Ba3 Nb32 O56 Zn1 [P1] by r2SCAN meta-GGA -> density 6.27 g/cm³, cohesive energy 6.76 eV/atom
monoclinic barium orthotitanate by r2SCAN+U -> density 5.14 g/cm³, energy above competing phases -14 meV/atom; vs experiment: density 5.3 g/cm³ (pycnometric)
Ac4 O5 S1 [P-3m1] by r2SCAN+rVV10 -> density 8.50 g/cm³, energy above competing phases 4 meV/atom, cohesive energy 6.82 eV/atom
Cl47 Gd1 Pb7 Se1 Th8 [P1] by r2SCAN+rVV10 -> density 4.82 g/cm³, energy above competing phases 66 meV/atom, cohesive energy 4.36 eV/atom
Re3 Ru1 V12 [Pm-3m] by r2SCAN meta-GGA -> density 9.88 g/cm³, energy above competing phases 2 meV/atom, cohesive energy 5.63 eV/atom, states at Fermi level 0.80 per eV per atom
Co1 Ge1 Sc1 [Pnma] by r2SCAN meta-GGA -> density 6.34 g/cm³, energy above competing phases -50 meV/atom, cohesive energy 4.90 eV/atom, states at Fermi level 0.29 per eV per atom
Ag2 Al5 Mn9 [P4/mmm] by r2SCAN meta-GGA -> density 5.98 g/cm³, energy above competing phases 61 meV/atom, cohesive energy 3.45 eV/atom, states at Fermi level 0.66 per eV per atom
Na2 P2 Pd3 Rb1 [R-3m] by r2SCAN meta-GGA -> density 4.96 g/cm³, energy above competing phases 67 meV/atom, cohesive energy 3.25 eV/atom, states at Fermi level 0.32 per eV per atom
Sn1 Sr1 Te2 [Pm] by r2SCAN meta-GGA -> density 5.27 g/cm³, energy above competing phases 16 meV/atom, cohesive energy 3.54 eV/atom
Cs1 Rh14 Te2 [P4/mmm] by r2SCAN+rVV10 -> density 10.35 g/cm³, energy above competing phases 57 meV/atom, cohesive energy 5.26 eV/atom, states at Fermi level 1.02 per eV per atom
Ge2 Mo2 Nb1 Te5 [I-42m] by r2SCAN+rVV10 -> density 8.22 g/cm³, energy above competing phases 127 meV/atom, cohesive energy 4.17 eV/atom
As2 Be2 Ge2 Sn1 Te1 [P-4m2] by r2SCAN+rVV10 -> density 5.17 g/cm³, energy above competing phases 78 meV/atom, cohesive energy 3.66 eV/atom
ordered In0.75Ga0.25Te [P31m] by r2SCAN+rVV10 -> density 5.58 g/cm³, cohesive energy 3.04 eV/atom
Co6GeB2 [Immm] by r2SCAN meta-GGA -> density 8.59 g/cm³, energy above competing phases 64 meV/atom, cohesive energy 5.04 eV/atom, states at Fermi level 0.69 per eV per atom
La2ThHfO7 [Cmcm] by r2SCAN+rVV10 -> density 8.06 g/cm³, energy above competing phases 60 meV/atom, cohesive energy 7.67 eV/atom
Ga4 Re24 Zr1 [I-43m] by r2SCAN meta-GGA -> density 18.24 g/cm³, energy above competing phases 46 meV/atom, cohesive energy 6.87 eV/atom, states at Fermi level 0.57 per eV per atom